{"compound": "Cr8 Hf1 Ti2 Zr1", "space_group": "P3m1, trigonal", "system": "same cell size and shape as HfZrTi2W8", "method": "DFT (PBE)", "remark": "doubtful", "DOS near EF (about ±0.4 eV) [states/eV per atom]": 1.217, "spin polarization near EF [%]": 1.84, "largest atomic spin magnetic moment [Bohr magnetons]": 1.752}